{"compound": "2H-phase MoSe2 (P63/mmc) with 1.56% As-for-Se substitution (dopant concentration 5.0×10²⁰ cm⁻³)", "system": "non-SOC calculation, bulk layered phase, ordered array of charge-neutral dopants, undoped lattice constants from r2SCAN+rVV10", "method": "LAK on r²SCAN+rVV10 geometries", "remark": "the same calculation in HSE06 missed its lab check; the sampled k-points may miss some valleys", "hole effective mass from the plasma frequency [mₑ]": 1.06, "bare free-carrier plasmon energy [eV]": 0.810}
{"compound": "InP (F-43m) with Ge on 6.25% of the P sites (1.2×10²¹ cm⁻³)", "system": "periodic array of neutral dopants, at the undoped r2SCAN+rVV10 lattice, no spin-orbit coupling", "method": "r²SCAN", "remark": "the same calculation in HSE06 missed its lab check; the mass is rough, as the band is strongly mixed", "hole effective mass from the plasma frequency [mₑ]": 0.521, "bare free-carrier plasmon energy [eV]": 1.80}
{"compound": "heavily doped SiGe (F-43m) with 3.7% substitution of Si by B ([B] = 8.7×10²⁰ cm⁻³)", "system": "non-SOC calculation, ordered alloy host at its undoped r2SCAN lattice constants, periodic neutral impurity array", "method": "HSE06 on r²SCAN geometries", "remark": "this method missed its lab check", "hole effective mass from the plasma frequency [mₑ]": 0.326, "bare free-carrier plasmon energy [eV]": 1.92}
{"compound": "2H-phase MoSe2 (P63/mmc) with 2% V-for-Mo substitution (dopant concentration 3.2×10²⁰ cm⁻³)", "system": "non-SOC calculation, bulk layered phase, ordered array of charge-neutral dopants, undoped lattice constants from r2SCAN+rVV10", "method": "r²SCAN on r²SCAN+rVV10 geometries", "remark": "the same calculation in HSE06 missed its lab check", "hole effective mass from the plasma frequency [mₑ]": 1.01, "bare free-carrier plasmon energy [eV]": 0.665}
{"compound": "indium-doped Si3Ge (P-4m2) with [In_Ge] = 1.5×10²¹ cm⁻³ (12.5% of that sublattice)", "system": "non-SOC calculation, ordered alloy host at its undoped r2SCAN lattice constants, periodic neutral impurity array", "method": "LAK on r²SCAN geometries", "remark": "the same calculation in HSE06 missed its lab check; the mass is rough, as the band is strongly mixed", "hole effective mass from the plasma frequency [mₑ]": 0.398, "bare free-carrier plasmon energy [eV]": 2.28}
{"compound": "2H-phase WS2 (P63/mmc) with 1.56% As-for-S substitution (dopant concentration 5.7×10²⁰ cm⁻³)", "system": "non-SOC calculation, bulk layered phase, ordered array of charge-neutral dopants, undoped lattice constants from r2SCAN+rVV10", "method": "TASK on r²SCAN+rVV10 geometries", "remark": "the same calculation in HSE06 missed its lab check", "hole effective mass from the plasma frequency [mₑ]": 0.765, "bare free-carrier plasmon energy [eV]": 1.02}
{"compound": "2H-phase WS2 (P63/mmc) with 1.56% P-for-S substitution (dopant concentration 5.7×10²⁰ cm⁻³)", "system": "non-SOC calculation, bulk layered phase, ordered array of charge-neutral dopants, undoped lattice constants from r2SCAN+rVV10", "method": "HSE06 on r²SCAN+rVV10 geometries", "remark": "this method missed its lab check", "hole effective mass from the plasma frequency [mₑ]": 0.726, "bare free-carrier plasmon energy [eV]": 1.04}
{"compound": "2H-phase WSe2 (P63/mmc) with 2% Nb-for-W substitution (dopant concentration 3.2×10²⁰ cm⁻³)", "system": "non-SOC calculation, bulk layered phase, ordered array of charge-neutral dopants, undoped lattice constants from r2SCAN+rVV10", "method": "LAK on r²SCAN+rVV10 geometries", "remark": "the same calculation in HSE06 missed its lab check; the sampled k-points may miss some valleys", "hole effective mass from the plasma frequency [mₑ]": 0.850, "bare free-carrier plasmon energy [eV]": 0.723}